Simulation summary

r²SCAN run on Ru self-diffusion along the (20-21)[1-210] symmetric tilt grain boundary in hcp Ru (remark: this method missed its lab check; may depend on the cell's width) finished: ruthenium self-interstitial migration barrier, [10-1-4] direction = 2.16 eV
r²SCAN+rVV10 run on 6-atom Mg cluster on H-passivated Si(111) with one H per surface Si atom, before reaction with the surface (remark: this method missed its lab check; a larger cell may hold a lower, longer shape) finished: energy of the heaped or upright form less the flat-lying form = -0.12 eV
DD-PBE0 run on one added water molecule (whole or as two hydroxyls) in amorphous In-Zn oxide (In:Zn = 1:1), at a site beside a void where it rests at charge 0 as two hydroxyls, with O bonded to In at 2.12 Å, Zn at 2.16 Å, Zn at 2.29 Å, and O bonded to Zn at 2.04 Å, In at 2.29 Å, In at 2.33 Å (remark: a learned potential made the glass; not checked against measurements, and a related check on crystals missed; one site in one model; includes a lasting rearrangement of the glass) finished: energy change on splitting the molecule into two hydroxyl groups = -0.53 eV
transition-state theory on rev-vdW-DF2//r²SCAN+rVV10 run on non-crystalline SiO2 with 4.1 surface OH groups per square nanometer, reaction C5H15N2OSi* + H* → C5H16N2OSi at a full inhibitor layer of tris(dimethylamino)(methyl)silane (bound by SiMe(NMe2)3 + H* → SiC5H15N2* + C2H7N; 1.4 per nm²), lateral cell area: 1.45 nm² (remark: r2SCAN+rVV10 missed its lab check on layers' densities and losses; no saddle was found; one patch of a glass that a learned potential made; the slab has a lower form; with estimated vibrations) finished: common logarithm of the net per-site reaction rate in s⁻¹ at 150 °C, competition from other reactions ignored = -36.4, common logarithm of the net per-site reaction rate in s⁻¹ at 250 °C, competition from other reactions ignored = -25.6, common logarithm of the net per-site reaction rate in s⁻¹ at 350 °C, competition from other reactions ignored = -18.3, common logarithm of the net per-site reaction rate in s⁻¹ at 450 °C, competition from other reactions ignored = -13.1
transition-state theory on rev-vdW-DF2//r²SCAN+rVV10 run on non-crystalline Al2O3 with 7.2 surface OH groups per square nanometer, reaction C3H4F3S* + H* → CF3C2H4SH at a full inhibitor layer of CF3C2H4SH (bound by CF3C2H4SH + OH* → C3H4SF3* + H2O; 2.7 per nm²), lateral cell area: 1.11 nm² (remark: r2SCAN+rVV10 missed its lab check on layers' densities and losses; one patch of a glass that a learned potential made; the slab has a lower form) finished: k_B T² d ln k_fwd/dT at 250 °C = 0.09 eV, log10 of the forward rate coefficient in s⁻¹ at 250 °C = 12.1, E_A (Arrhenius) for volatile product desorption at 250 °C = 0.85 eV, log10[k_des(product) (s⁻¹)] at 250 °C = 10.3
r²SCAN on HSE06 geometries run on zinc-blende GaP (F-43m), vacancy of Ga, charge -1, spin 1, about C3v symmetry, nucleus: Ga with 4 P at 2.36 to 2.37 Å, 4.61 Å from the atom with the most spin, mean of 3 alike finished: ∫(ρ↑ − ρ↓) dV over the atom's Voronoi cell = -0.002 electrons
RPBE on rescaled rev-vdW-DF2 geometries run on S in place of one Ir atom 3.5 Å below the Si-terminated IrSi(011) surface, axes b < a < c (remark: the same calculation in rev-vdW-DF2 missed its lab check on pure metals; a whole plane shifted sideways, so it may depend on the slab's size) finished: substitution energy of S for Ir (S referenced to gas-phase H2S minus H2, Ir to solid Ir) = 2.49 eV
r²SCAN on r²SCAN+rVV10 geometries run on clean (110)-oriented NiAl surface, reacted SOCl2 (split into OS (on Al and Ni) and 2 × Cl (on Al and Ni)), coverage = 1.08/nm2 (remark: other products may be lower) finished: Φ_(surface+adsorbate) = 5.08 eV
PBE0-D3(BJ) run on gas-phase reaction Bi(NEt2)3 → Bi(NHEt)(NEt2)2 + C2H4 finished: imaginary frequency of the transition state (absolute value) = 1111 cm-1, C···H separation in the TS structure for the bond undergoing scission = 1.683 angstrom, N···C separation in the TS structure for the bond undergoing scission = 1.535 angstrom, r‡(N···H), forming = 1.158 angstrom
r²SCAN+rVV10 run on otherwise clean Si(001)-2×1, with one P atom in the nearest like top site that isn't bonded to the site, reaction H* + H* → H2(g) (recombinative desorption) at the two atoms of one dimer (Si-H and Si-H), 2.36 nm² cell (remark: not checked against measurements) finished: energy change of reaction, final state = separated products = 2.13 eV, reaction energy to the adsorbed products, before desorption = 2.08 eV, energy cost of desorbing the gaseous product from the surface = 0.05 eV
HSE06 on r²SCAN+rVV10 geometries run on free-standing (001) slab of nonpolar orthorhombic (Pbcn) HfO2 with 8 cation layers, Miller indices referred to a 4.9 × 5.7 × 5.2 Å cell, clean surface (remark: not checked against measurements; the k-mesh can miss a band edge) finished: ionization energy averaged over both surfaces = 7.56 eV, mean of the top- and bottom-surface EAs = 2.42 eV, calculated energy gap (counting any surface states) = 5.14 eV
LAK on r²SCAN geometries run on amorphous-phase In2O3, O atom (bonded to 3 In; 3.21 Å from the defect) at an O vacancy holding one H (charge +1; as H on metal; the missing O was bonded to 4 In; nearest metals In at 1.9 Å, In at 2.2 Å, In at 2.3 Å, In at 2.5 Å and In at 3.7 Å) (remark: such values missed their lab check; a learned potential made the glass) finished: ¹⁷O quadrupole coupling constant (C_Q) = 4.10 MHz
DLPNO-CCSD(T)/CBS//B3LYP-D4 plus ωB97M-V/SMD solvation run on the aqueous cleavage of the Si-Si bond of SiH2F-SiH3 (a cluster model of silicon) by HF, 3 further explicit waters, etchant at 1 mol/L, associative path (remark: this method missed its lab check) finished: Gibbs free energy of the reactant complex relative to the separated reactants at 25 °C = 28.9 kJ mol⁻¹, relative Gibbs energy of TS1 (Si-F formation, 25 °C, separated reactants taken as zero) = 39.1 kJ mol⁻¹, ΔG of the adduct intermediate with respect to the separate reactants at 25 °C = 43.3 kJ mol⁻¹, Gibbs free energy of TS2 (Si–Si cleavage and H transfer) relative to the separated reactants at 25 °C = 94.7 kJ mol⁻¹, free energy of the product complex with respect to the isolated reactants at 25 °C = -97.7 kJ mol⁻¹
r²SCAN+rVV10 run on unpassivated, adsorbate-free Ge(001) surface, 2×1, neutral Sn atom on Ge's site, 1.28 nm² slab cell (remark: includes a rearrangement of the surface) finished: mean length of the Sn atom's bonds to the host (in the third atomic layer (under a dimer row)) = 2.83 Å
HSE06 on r²SCAN geometries run on silicon carbide (P63mc), Ti on Si's site at the C core of the Frank partial of vacancy type, 4H polytype, b = 1/4[0001], line direction ⟨11-20⟩, fault plane (0001), lowest-energy core found, one defect every 12.3 Å along the line (remark: the same calculation in r2SCAN missed its lab check in Si) finished: dislocation binding energy of the defect with charge 0, positive if attractive = 1.75 eV
binary-encounter-Bethe (BEB) theory on Hartree-Fock orbitals with an ωB97M-V threshold run on gaseous Zn(OSiH3), name: (siloxo)zinc (remark: not checked against measurements) finished: peak total electron-impact ionisation cross-section = 8.23 Å², peak position of the electron-impact ionization cross section = 77 eV